Calculated properties

Crystal & Space group & Case & Functional & Remark & ΔEf [eV] & measured \\
\hline
lithium gallium ditelluride & P-4m2 & neutral Ga vacancy, 32-atom supercell, referenced to the pure elements & PBEsol & - & 3.21 & - \\
Ga3BAs4 & P-43m & neutral H interstitial, 32-atom cell, from the pure elements & r2SCAN & doubtful: it includes the strain energy of another functional's geometry & 0.67 & - \\
hexagonal-diamond germanium & P63/mmc & neutral single vacancy, referenced to the elemental phases, 36 atoms per supercell, biaxial ε∥ = +1.2% in (0001) & GFN1-xTB (tight binding) & - & 0.68 & Ge (Fd-3m): vacancy formation energy 192.9 kJ/mol \\
TaNb5C6 & P-6 & neutral Nb vacancy (site 2 of 4), 36-atom supercell, referenced to the pure elements & PBEsol & - & 6.59 & - \\
Ti2CN & R-3m & neutral C vacancy, 32-atom supercell, referenced to the pure elements & PBEsol & doubtful: it includes the strain energy of another functional's geometry & 1.04 & - \\
silver iron oxide & R-3m & neutral Ag vacancy, 28-atom supercell, referenced to the pure elements & PBEsol & - & -0.02 & - \\
WSSe & - & neutral S-on-W antisite in a sheet, 36-atom cell, from the pure elements & revPBE & doubtful: it includes the strain energy of another functional's geometry & 6.27 & - \\
HfTi2Nb2N5 & C2/m & neutral N vacancy (next to 2 Hf, 1 Nb and 3 Ti), 30-atom cell, from the pure elements & MACE-MPA-0 (machine-learned potential) & - & 2.45 & - \\
ScGaAlInO6 & R3 & neutral Al on the Sc site, 40-atom supercell, referenced to the pure elements & PET-MAD-S 1.6 (machine-learned potential) & - & 1.78 & - \\
NiAs-type SnCu & P63/mmc & neutral O interstitial, 32-atom cell, Cu-rich & PBE & doubtful: it includes the strain energy of another functional's geometry & 0.34 & - \\
nitratine (NaNO3) & R-3c & neutral N interstitial, 30-atom cell, from the pure elements & PBEsol & doubtful: it includes the strain energy of another functional's geometry & 2.29 & - \\
GaSc3O6 & R-3 & neutral Sc vacancy (site 2 of 2), 40-atom supercell, referenced to the pure elements & r2SCAN+rVV10 & doubtful: it includes the strain energy of another functional's geometry & 13.33 & - \\